First-principles data

gas-phase reaction CrCl → Cr + Cl by r2SCAN-D4//PBE0-D3(BJ) → reaction enthalpy for bond cleavage at 298 K 376.2 kJ/mol
Sr-site-substituted SrTiO$_3$ in the perovskite structure (1 Mg per 4 f.u.), stress-free, space group Pm, pseudocubic axes a ≤ b ≤ c by LDA (remark: not checked against measurements; the cell is polar, so this may be a frozen ferroelectric's response; omits the quantum motion that keeps real SrTiO3 non-polar; includes local shifts around the defects) → formal-charge ionic polarization 40.2 μC/cm2